CoHfMnSn (F4̄3m), at the lattice parameters of TiMnCoSn by DFT-PBEsol → density of states within about 0.2 eV of the Fermi level 0.228 states/eV per atom, mean Fermi velocity 1.706 10⁵ m/s, shear modulus (Hill average) 133.8 GPa, Young's modulus (Hill average) 344.3 GPa, elastic constant C11 439.4 GPa, elastic constant C12 183.9 GPa
L12 lanthanum tristannide by HSE12s → density of states within about 0.2 eV of the Fermi level 0.490 states/eV per atom, mean Fermi velocity 6.786 10⁵ m/s
AuSc (Pm3̄m) by DFT-PBEsol → density of states within about 0.2 eV of the Fermi level 0.768 states/eV per atom, mean Fermi velocity 5.151 10⁵ m/s
Mo₃NiPt₂Si₃ (P3m1) by LAK → density of states within about 0.2 eV of the Fermi level 0.500 states/eV per atom
ordered Ta₀.₃Nb₀.₇ (C2/m) by DFT-PBEsol → density of states within about 0.2 eV of the Fermi level 1.408 states/eV per atom, shear modulus (Hill average) 45.33 GPa, Young's modulus (Hill average) 126.0 GPa, Poisson's ratio (Hill average) 0.390, longitudinal speed of sound in a polycrystal 4.712 km/s, transverse speed of sound in a polycrystal 2.004 km/s
VMo5Si2 (P-4m2), on the lattice of VMo5Ge2 by DFT-r2SCAN → density of states within about 0.2 eV of the Fermi level 0.487 states/eV per atom
NiPt₃Si₄Sr₂ (P4̄m2) by r2SCAN+rVV10 → density of states within about 0.2 eV of the Fermi level 0.458 states/eV per atom
PdPt5 (C2/m) by DFT-r2SCAN → density of states within about 0.2 eV of the Fermi level 1.723 states/eV per atom
AgPd₅ (C2/m), (001) in-plane biaxial strain of -2% by DFT-PBEsol → density of states within about 0.2 eV of the Fermi level 1.630 states/eV per atom, energy relative to the unstrained cell 12.41 meV/atom, mean in-plane stress, positive in tension -7.209 GPa
AgCl₃K (R3̄c), (0001) in-plane biaxial strain of -0.8% by DFT-HSE06 (remark: doubtful: the run may have ended in a false, metastable or unconverged electronic or spin state) → density of states within about 0.2 eV of the Fermi level 0.220 states/eV per atom
AsSe₅Zr₄ (C2/m), (001) in-plane biaxial strain of -1.2% by DFT-PBEsol → density of states within about 0.2 eV of the Fermi level 0.380 states/eV per atom, energy relative to the unstrained cell 3.085 meV/atom, mean in-plane stress, positive in tension -1.841 GPa
CoIrScSn (F4̄3m) by r2SCAN+rVV10 → density of states within about 0.2 eV of the Fermi level 0.305 states/eV per atom, mean Fermi velocity 5.576 10⁵ m/s, spin polarisation near the Fermi level 67.79 %, largest spin moment on one atom 1.385 μB
MgSe₄V₂ (C2/m) by TM → density of states within about 0.2 eV of the Fermi level 0.546 states/eV per atom
AgCuGeTe₄Zn (I4̄), (001) in-plane biaxial strain of +2% by SOGGA → density of states within about 0.2 eV of the Fermi level 0.113 states/eV per atom, energy relative to the unstrained cell 3.413 meV/atom, mean in-plane stress, positive in tension 0.978 GPa
Ni7Co (R-3m), on the lattice of Mn7Co by HISS (remark: doubtful: the cell isn't fully relaxed) → density of states within about 0.2 eV of the Fermi level 0.486 states/eV per atom, spin polarisation near the Fermi level -40.66 %, largest spin moment on one atom 2.045 μB
FeSi₂Zr₂ (C2/m), uniaxial strain ε = -1% along [001] by MS0 → density of states within about 0.2 eV of the Fermi level 0.437 states/eV per atom